Computed values

InGaZnO₄ in a low-density amorphous state at 5.53 g/cm³, Zn atom (bonded to 4 O; 2.99 Å from the defect) at an O vacancy (charge 0; the missing O was bonded to 1 In and 2 Ga; nearest metals Ga at 1.6 Å, In at 1.7 Å, Ga at 2.5 Å, Zn at 3.0 Å and Ga at 3.5 Å) by r²SCAN (remark: such values missed their lab check; a learned potential made the glass) → nuclear quadrupole coupling constant C_Q of ⁶⁷Zn 15.3 MHz, asymmetry η_Q of the quadrupole coupling tensor 0.82